Crystal & Space group & Functional & Formation enthalpy [eV/atom] & observed \\
\hline
Cl6Cs2LiSc & Fm-3m, cubic & r²SCAN+rVV10 & -2.47 & - \\
ordered Cs0.6Li0.4F & I2_13, cubic & r²SCAN & -2.89 & - \\
Al3Cu2Mn3Ni4 & Immm, orthorhombic & PBE & -0.29 & - \\
O3Pr2 & P6_3/mmc, hexagonal & r²SCAN & -3.47 & O3Pr2 (trigonal, P-3m1): formation enthalpy = -1833 kJ/mol, or -3.8 eV/atom \\
BeLi2O4Sr2 & P-1, triclinic & r²SCAN & -2.56 & - \\
BaCO3 & Pmmn & r²SCAN & -2.40 & BaCO3 (witherite, Pnma): formation enthalpy = -1216.3 kJ/mol, or -2.5212 eV/atom (298 K) \\
pyrochlore Mo2O7Y2 & - & r²SCAN & -2.90 & - \\
Cd2ClP3 & C2/c, monoclinic & PBE & -0.40 & - \\
CrF6Rb2Tl & Fm-3m, cubic & r²SCAN+U & -2.87 & - \\
VSO4·H2O & C2/c, monoclinic & r²SCAN & -1.58 & - \\
IrNa2O4 & Pbam, orthorhombic & r²SCAN & -1.28 & - \\
CaPdSn & Pnma, orthorhombic & PBE & -0.80 & - \\
BaFe2LaO6 & P4/mmm, tetragonal & r²SCAN+U & -2.52 & - \\
ordered Mg0.5Cd0.5Pd & P4/mmm, tetragonal & r²SCAN & -0.59 & - \\
AuGaO2 & P6_3/mmc, hexagonal & r²SCAN & -1.33 & - \\
CsSb2 & C2/m, monoclinic & HSEsol & -0.36 & - \\
MnNbO6Ta & P4_2nm, tetragonal & r²SCAN+U & -2.91 & - \\
La2O2Se & Pnma, orthorhombic & PBE & -3.04 & - \\
VReBr2Cl4 & C2 & r²SCAN+U+rVV10 & -1.00 & - \\
NbRhSn & F-43m, cubic & r²SCAN & -0.58 & - \\
Be2Ni2TaZr & P-62m, hexagonal & r²SCAN & -0.28 & - \\
Ge3LaRu4V & I4mm, tetragonal & r²SCAN & -0.58 & - \\
Ruddlesden-Popper MnO4Sr2 & - & r²SCAN & -2.77 & - \\
GdH4Mo2Nb3 & P4/mmm, tetragonal & r²SCAN & -0.30 & - \\
Ba3S8V2 & R-3m, rhombohedral & r²SCAN & -1.71 & - \\
O3Zr8 & I4/mmm, tetragonal & r²SCAN & -1.57 & - \\
B2CaO4 & C2, monoclinic & r²SCAN & -2.88 & B2CaO4 (orthorhombic, Pbcn): formation enthalpy = -3.007 eV/atom \\
Ba3NiO4 & R-3c, rhombohedral & PBE & -2.12 & - \\
Cr5CsTe8 & C2/m, monoclinic & PBE & -0.33 & - \\
Cs3F11Pb2 & I4/mmm, tetragonal & r²SCAN & -2.55 & - \\
F6NbRb & R-3m, rhombohedral & PBE & -3.18 & - \\
hexagonal F6MnRb2 & - & r²SCAN+U & -2.94 & - \\